Simulation summary

We ran r2SCAN meta-GGA on Sc₆OsTe₂ in P6̄2m, #189 and found that its density of states within about 0.4 eV of the Fermi level is 0.871 states/eV per atom.
When neutral V_O (site 1 of 2) in NiBi₂O₆ in Pnnm, #58 (36-atom supercell) is calculated with DFT (PBEsol), the density of states within about 0.4 eV of the Fermi level is 0.278 states/eV per atom.
We ran r2SCAN meta-GGA on neutral Te_S (site 2 of 2) in Hf₃S₂SeTe₃ in Cm, #8 (27-atom supercell) and found that its density of states within about 0.4 eV of the Fermi level is 0.141 states/eV per atom.
We ran DFT-LDA on Mn₂Pt₂Ni₇ in C2/m, #12 and found that its density of states within about 0.4 eV of the Fermi level is 1.390 states/eV per atom, its spin polarisation near the Fermi level is -14.20 % and its largest spin moment on one atom is 3.168 μB.
We ran r2SCAN+rVV10+SOC on Sn substituting for Pt in L12 Pt3In in Pm-3m (1 in 24) and found that its density of states within about 0.4 eV of the Fermi level is 0.472 states/eV per atom.
When YbRu2P2 in I4/mmm is calculated with HSE06 hybrid DFT, the density of states within about 0.4 eV of the Fermi level is 0.273 states/eV per atom.
We ran HSE06 hybrid DFT on neutral Vac_O (site 1 of 4) in V₃MnO₈ in C2, #5 (24-atom supercell) (remark: not the ground state) and found that its density of states within about 0.4 eV of the Fermi level is 0.001 states/eV per atom, its net spin moment of the cell is 12 μB and its largest spin moment on one atom is 4.095 μB.
We ran HSE06 hybrid DFT on Sc8C4N in R-3m (remark: doubtful: the average over energy may be far from the value at the Fermi level itself, and can even change the other way) and found that its density of states within about 0.4 eV of the Fermi level is 0.388 states/eV per atom.
When WNbPt2 in C2/m is calculated with r2SCAN meta-GGA, the density of states within about 0.4 eV of the Fermi level is 0.637 states/eV per atom.
We ran OFR2 on neutral Ca_Pu in CaPuO₄ in R3̄m, #166 (24-atom supercell) (remark: doubtful) and found that its density of states within about 0.4 eV of the Fermi level is 0.378 states/eV per atom and its spin polarisation near the Fermi level is 17.79 %.
When Mn_Al in PdAl₂ in Fm3̄m, #225 (substitution level 1/32) is calculated with r2SCAN+rVV10 (remark: doubtful), the density of states within about 0.4 eV of the Fermi level is 0.346 states/eV per atom.
We ran HSE06 hybrid DFT on K_Sr in SrPtAs in I4₁md, #109 (substitution level 1/10) and found that its density of states within about 0.4 eV of the Fermi level is 0.357 states/eV per atom.